Calculated properties

- Al2B3As3Sb2 (Imm2), (010) surface, 7.5 Å film: HSE06 calculated E_gap 0.0 eV